Computed values

| compound | symmetry | system | functional | remark | result |
|---|---|---|---|---|---|
| InGaZnO4 in a low-density amorphous state at 4.75 g/cm³ | - | O atom (bonded to 1 In, 1 Ga and 2 Zn; 3.38 Å from the defect) at an O vacancy (charge +2; the missing O was bonded to 1 Ga and 2 Zn; nearest metals Ga at 2.5 Å, Zn at 2.8 Å, Zn at 2.9 Å, In at 3.0 Å and Ga at 3.7 Å) | HSE06 on r2SCAN geometries | such values missed their lab check; a learned potential made the glass | ¹⁷O QCC (C_Q) 2.04 MHz |
| alpha-quartz SiO2 | P3221 | vacancy of O next to a vacancy of Si, charge -1, spin 1/2, about C1 symmetry, nucleus: Si with 4 O at 1.59 to 1.65 Å, 1.59 Å from the atom with the most spin | PBEsol on HSE06 geometries | the isotropic part lacks core polarization | A_iso(²⁹Si) 20.6 MHz; b(²⁹Si) (A∥ = a + 2b) -1.98 MHz |
| CH3CHCH* dissociation to CH2CHCH* + H* on the RhAl(110) surface exposing both Al and Rh | - | - | r2SCAN+rVV10//rev-vdW-DF2 | not checked against measurements | reaction energy E_rxn, non-interacting separate adsorbates 0.17 eV |
| organosilicate glass (SiCOH) with one methyl group to three Si (modelled as Si30C10O55H30) | - | reaction Si-O + HCl → Si-Cl + H-O of one molecule with one Si-O bond, at one 1.62 Å bond picked as typical, with the attacked Si bonded to 4 O, and the leaving O to 2 Si at an angle of 132° to the bond, at the transition state | r2SCAN+rVV10 | the glass is a bond-switching model; the highest of 2 saddles | ν_imag (rest of the glass frozen) 192 cm⁻¹; Si–O distance for the scissile bond (attacked to departing atom) 2.00 angstrom; separation between the Si under attack and the incoming molecule's Cl 2.23 angstrom; d(Cl_molecule–H_transferred) 2.64 angstrom; distance between the leaving-group oxygen and the transferring hydrogen 0.97 angstrom |
| MoSi2/TiN/MoSi2 heterostructure with C11b (110) leads and a rocksalt (111) spacer that is Ti-terminated and 7 atomic planes thick | - | written from the bottom layer up, lattice-matched with 3:7:3 surface cells, strains up to 0.8%, close-packed rows misoriented by 19° at the lower interface and 19° at the upper | r²SCAN | an idealized interface | interface distance d_int between TiN and the bottom MoSi2 2.32 angstrom; closest Si-N approach between the lower MoSi2 and the TiN 3.42 angstrom; closest Si-Ti approach between the lower MoSi2 and the TiN 2.47 angstrom; closest Mo-N approach between the lower MoSi2 and the TiN 3.64 angstrom; closest Mo-Ti approach between the lower MoSi2 and the TiN 2.63 angstrom |
| elementary step NH3* → NH2* + H* on Rh(111) precovered with 1.3 cyclopentadienyl groups per nm² | - | supercell area of 1.57 nm² | harmonic transition-state theory on RPBE//rev-vdW-DF2 | - | log10 k_fwd (s⁻¹) at 200 °C 0.0; log10 k_fwd (s⁻¹) at 300 °C 2.2; log10 k_fwd (s⁻¹) at 400 °C 3.8; lg(k_rev/s⁻¹) at 300 °C, site-normalised, unit coverages 4.3; log10 of the reactive sticking probability at 300 °C, assuming no blocking by the layer -10.1 |
| zeta-niobia | - | interstitial Zn atom, μ_Zn − μ_Zn(elemental) = 0 eV | r2SCAN with HSE06 band edges | a lower state may be missing; not checked against measurements | formation energy at the VBM for charge state +2 -6.47 eV; formation energy with the Fermi level at midgap -2.41 eV |
| amorphous Si3N4 surface with 4.3 NH2 nm⁻² and 4.3 NH nm⁻² | - | reaction butanal → C4H8O* (in which the surface's Si-N bond parts), surface cell area 1.16 nm² | ωB97M-V//r2SCAN+rVV10 | r2SCAN+rVV10 missed its lab check on barriers; its edge-sharing tetrahedra may be unusually reactive; one patch of a glass that a learned potential made; the slab has a lower form | activation barrier from the adsorbed state 0.89 eV; ΔE‡ relative to the separated reactants 0.14 eV |
| diamond (carbon) | - | pair made of B on a lattice site and As on a lattice site, charge 0, atom: C with 3 C at 1.51 to 1.54 Å and 1 B at 1.55 Å, 1.5 Å from the defect | HSE06 ΔSCF on r2SCAN geometries | such values missed their lab check | C 1s XPS chemical shift relative to the defect-free host -1.17 eV |
| clean Mo(110) | - | ordered monolayer of the alcohol C12H26O (R-OH → RO* + ½ H2, R = dodecyl), grafting density 4.09 molecules/nm², 2 per simulation cell | rev-vdW-DF2 | - | gauche defect count of the molecular tails 0 per cell; mean number of surface anchoring bonds 3 per molecule; mean d(O_mol–Mo_surf) 2.21 angstrom |
| LaPdCd2 | Cmcm, No. 63 | geometry optimized at the r²SCAN level, axis convention a < c < b | PBEsol + Boltzmann transport with a constant mean free path | not checked against measurements | transverse orbital magnetoresistance ratio averaged over three axes for field times mean free path of 100 T nm 3.0 %; transverse orbital magnetoresistance ratio averaged over three axes for field times mean free path of 1000 T nm 75 %; three-axis-averaged longitudinal orbital magnetoresistance at Bλ = 100 T·nm 1.4 %; three-axis-averaged longitudinal orbital magnetoresistance at Bλ = 1000 T·nm 25 % |
| gas-phase reaction e + ScCl2I → ScClI + Cl⁺ + 2e | - | - | PBE0-D3(BJ)//ωB97X-D3(BJ) | not checked against measurements | thermodynamic threshold (T = 0 K) 18.08 eV |
| amorphous In-Ga-Zn-O (In:Ga:Zn = 2:1:1) | - | O atom (bonded to 3 In and 1 Zn; 3.84 Å from the defect) at interstitial H (charge -1; as a hydroxyl; nearest metals Zn at 2.5 Å, Zn at 2.6 Å, In at 2.6 Å, In at 2.8 Å and Ga at 2.8 Å) | LAK on r2SCAN geometries | such values missed their lab check; a learned potential made the glass; metals trap two of the electrons, and in HSE06 such forms are almost never as stable as charge +1; includes a lasting rearrangement of the glass | ¹⁷O QCC (C_Q) -1.36 MHz |
| clean Ru(0001) | - | reaction Ru(dmbd)(CO)3 → Ru(dmbd)(CO)2* + CO* (Ru(dmbd)(CO)3 = tricarbonyl(2,3-dimethylbutadiene)ruthenium) at a full inhibitor layer of 3-hexyne (bound by hexyne → C6H9* + ½ H2; 3.2 per nm²), surface cell area 1.57 nm² | r2SCAN+rVV10 | - | q_B(reacting C, TS) from Bader charge analysis 1.07 e |
| 3C-carborundum | F-43m, No. 216 | Si-on-C antisite, most stable configuration of each charge state | HSE06 | not checked against measurements | hydrostatic strain-induced shift in formation energy for charge state q = 0 at ΔV/V = -1.5% 340 meV; hydrostatic strain-induced shift in formation energy for charge state q = 0 at ΔV/V = +1.5% -332 meV; change in defect formation energy at -2% biaxial strain in the (001) plane, most favorable orientation, charge state 0 599 meV; change in defect formation energy at +2% biaxial strain in the (001) plane, most favorable orientation, charge state 0 -589 meV; E_form(ε = -1%) − E_form(ε = 0), uniaxial σ ∥ [110], q = 0, lowest-energy orientation 157 meV; E_form(ε = +1%) − E_form(ε = 0), uniaxial σ ∥ [110], q = 0, lowest-energy orientation -157 meV |
| amorphous In-Ga-Zn-O (In:Ga:Zn = 1:1:2) | - | Ga atom (bonded to 4 O; 3.55 Å from the defect) at an O vacancy holding one H (charge +1; as H on metal; the missing O was bonded to 1 In, 1 Ga and 2 Zn; nearest metals In at 2.0 Å, Zn at 2.3 Å, Zn at 2.4 Å, Ga at 2.7 Å and Zn at 3.5 Å) | LAK on r2SCAN geometries | such values missed their lab check; a learned potential made the glass; includes a lasting rearrangement of the glass | nuclear quadrupole coupling constant C_Q of ⁷¹Ga 12.0 MHz |
| single Mo adatom on Cu(100) with Pb in a quarter of its top layer | - | - | r2SCAN+rVV10 | the adatom is metastable, as it's lower once it enters or rearranges the surface; functionals disagree on its spin; the added element's arrangement is assumed | energy change on exchange with a surface atom -1.212 eV |
| Si(100)-(2×1) with two H per dimer, one on each dimer atom | - | reaction Si-H* + HfCl4 → Si-HfCl3* + HCl, at a gas pressure of 10 Pa, in a 1.18 nm² simulation cell | transition-state theory on HSE06-D3(BJ)//r2SCAN+rVV10 | r2SCAN+rVV10 missed its lab check on sticking probabilities; with estimated vibrations | decadic logarithm of the rate coefficient in s⁻¹ for reaction out of the adsorbed state at 250 °C -3.5 |
| monoclinic hafnium dioxide | P21/c, No. 14 | interstitial Ti atom, charge +1, spin 1/2, about Ci symmetry, nucleus: Ti with 6 O at 2.02 to 2.52 Å and 2 Hf at 2.51 Å, part of the defect and with the most spin | r2SCAN on HSE06 geometries | not checked against measurements | ⁴⁷Ti quadrupolar coupling constant 90.0 MHz |
| Al3Sc | Pm-3m | Al migration by the vacancy mechanism, self-diffusion | RPBE on r2SCAN geometries | not checked against measurements; activation energies built on it missed their lab check | migration barrier in all three dimensions 0.91 eV |
| amorphous Al2O3 with 7.2 OH per nm² | - | MoCl5 adsorbed on a full inhibitor layer of hexanethiol (bound by HexSH + OH* → C6H13S* + H2O; 4.5 per nm²), 1.11 nm² cell, gas at 10 Pa | transition-state theory on rev-vdW-DF2//r2SCAN+rVV10 | not checked against measurements; one patch of a glass that a learned potential made; the adsorbed precursor has a lower state, perhaps behind a barrier; the slab has a lower form; with estimated vibrations | base-10 logarithm of the equilibrium fractional coverage of the intact adsorbate at 400 °C, without reactions -9.8 |
| single oxygen vacancy with 2 extra H near the amorphous SiO2/amorphous InGaZnO4 heterointerface (model 2) | - | depth in a-InGaZnO4 = 2.3 Å, relative to interface 1 | HSE06 | one site in one model; this method missed its lab check | A_iso(115In) of the atom with the highest spin population, q = +1 6126.0 MHz |
| gas-phase reaction SiCl(NH2)3 → Si(NH2)3 + Cl | - | - | CCSD(T)//PBE0-D3(BJ) | - | bond strength as the dissociation enthalpy at T = 298 K 495.2 kJ/mol |
| isolated slab with 8 metal-atom layers built from bulk P42/nmc ZrO2 in the (100) orientation | - | both surfaces with 3 × (2 F in place of one O) per 37 Å² cell each, indexed to a 3.6 Å × 3.6 Å × 5.2 Å cell | r2SCAN+rVV10 | not checked against measurements; it may have no barrier to the lower form; only metastable | CN_eff (cation layer 1 from the higher-E_vac side) 5.6; CN_eff (cation layer 2 from the higher-E_vac side) 6.7; CN_eff (cation layer 3 from the higher-E_vac side) 6.5; CN_eff (cation layer 4 from the higher-E_vac side) 6.6; CN_eff (cation layer 5 from the higher-E_vac side) 6.8; CN_eff (cation layer 6 from the higher-E_vac side) 7.1 |
| gas-phase dissociative electron attachment e⁻ + Mg(NH2)(OtBu) → Mg(NH2)⁻ + OtBu | - | - | r2SCAN-D4//ωB97X-D3(BJ) | not checked against measurements | thermodynamic threshold (T = 0 K) 3.01 eV |
| the product complex of the gas-phase ligand exchange MoCl5 + AlI3 → MoCl4I + AlClI2 | - | doublet | ωB97X-D3(BJ) | - | Mo–Cl separation for the bond that undergoes scission in the reaction 2.58 angstrom; Mayer bond order of the Mo–Cl bond broken in the reaction 0.54; Al–I separation for the bond that undergoes scission in the reaction 5.44 angstrom; Mayer bond order of the Al–I bond broken in the reaction 0.00; d(Mo–I) for the bond formed by the reaction 2.54 angstrom; MBO of the Mo–I bond that forms in the reaction 1.39 |
| amorphous In-Ga-Zn-O (In:Ga:Zn = 4:1:1) | - | O atom (bonded to 3 In and 1 Ga; 2.78 Å from the defect) at an O vacancy (charge 0; the missing O was bonded to 3 In and 1 Ga; nearest metals Ga at 1.5 Å, In at 1.8 Å, In at 2.3 Å, In at 2.8 Å and In at 3.8 Å) | r²SCAN | not checked against measurements; a learned potential made the glass; with the core hole its sign may differ | O 1s binding energy shift without final-state effects, relative to the O average in the defect-free film 0.44 eV; initial-state ΔBE(O 1s) vs. the same atom without the defect 0.04 eV |
| hafnium zirconate | Pc, No. 7 | pair made of the O self-interstitial and the O self-interstitial, polar orthorhombic phase, Hf and Zr in alternate (001) planes, charge +1, spin 1/2, about C1 symmetry, nucleus: O with 1 O at 1.32 Å, 2 Hf at 2.15 to 2.20 Å and 1 Zr at 2.82 Å, part of the defect, 1.32 Å from the atom with the most spin | HSE06 | this charge is never the stable one | isotropic ¹⁷O hyperfine constant A_iso -30.9 MHz; axial component of the ¹⁷O hyperfine tensor, (A∥ − A_iso)/2 -60.2 MHz; ¹⁷O C_Q -14.9 MHz; η_Q 0.54; site spin magnetisation (Voronoi-cell integration) 0.326 electrons; s-projected spin magnetization within the atom's PAW sphere 0.006 electrons |
| reaction Al(CH3CH(CH2)CH3)(dmap)* → Al(dmap)* + CH3CH(CH2)CH3* on Al/Ni-terminated NiAl(110) | - | dmap: 1-dimethylamino-2-propoxide | r2SCAN+rVV10//rev-vdW-DF2 | this method puts whole depositions too far uphill | reaction energy E_rxn, non-interacting separate adsorbates 0.81 eV |
| YIrGe | Pnma, No. 62 | r²SCAN geometry, b < a < c setting | PBEsol + Boltzmann transport with a constant relaxation time | the same calculation in r2SCAN missed its lab check on Hall coefficients for a constant mean free path; the mean Hall coefficient's sign depends on the scattering that is assumed | ordinary R_H at 295 K (H ∥ a, low-field limit, negative if electron-like) 4.00 ×10⁻¹⁰ m³/C; ordinary low-field Hall coefficient R_H for B ∥ b at 295 K (negative for electrons) 1.37 ×10⁻¹⁰ m³/C; ordinary Hall coefficient R_0 in the low-field limit (T = 295 K, H ∥ c, negative for electrons) -3.17 ×10⁻¹⁰ m³/C; ordinary Hall effect (OHE) coefficient averaged over orientations at 295 K (weak field, negative for electrons) 0.733 ×10⁻¹⁰ m³/C |
| amorphous Ga-Zn-O with Ga:Zn = 1:2 | - | O atom (neighbours Ga at 1.79 Å (which has 3 O), Zn at 1.94 Å (4 O), Zn at 1.97 Å (4 O); 2.81 Å from the defect) at an O vacancy (charge +1; the missing O was bonded to 1 Ga and 3 Zn; nearest metals Ga at 1.6 Å, Zn at 2.0 Å, Zn at 2.2 Å, Zn at 2.3 Å and Zn at 3.2 Å) | LAK on r2SCAN geometries | not checked against measurements; a learned potential made the glass; this form is never the stable one in HSE06 | ¹⁷O Fermi contact term -39.5 MHz; ¹⁷O hyperfine tensor eigenvalue closest to zero -24.4 MHz; ¹⁷O hyperfine tensor eigenvalue of second-largest magnitude -24.9 MHz; principal value of A(¹⁷O) with the largest magnitude -69.3 MHz |
| amorphous In-Ga-Zn-O (In:Ga:Zn = 3:1:2) | - | In atom (bonded to 5 O and 1 H; to 6 O without the defect; 2.34 Å from the defect) at an O vacancy holding one H (charge +1; as H on metal; the missing O was bonded to 4 In; nearest metals In at 2.0 Å, In at 2.3 Å, In at 2.4 Å, In at 2.4 Å and In at 3.4 Å) | LAK on r2SCAN geometries | such values missed their lab check, which had only other elements; a learned potential made the glass; the structure isn't a minimum in HSE06; includes a lasting rearrangement of the glass | ¹¹⁵In quadrupolar coupling constant C_Q 149 MHz |